Computed values

Within HISS, an O vacancy near the interface of amorphous HfO2 on single-layer WS2 (3.2 Å into the amorphous HfO2 from interface 1, total charge 0, reaction: among the atoms of the O vacancy + H2, a step that breaks Hf-H and forms Hf-H) (remark: one path at one site in one model; not checked against measurements) is found to have a ΔEFS vs. neutral site + H2(g) of -1.73 eV.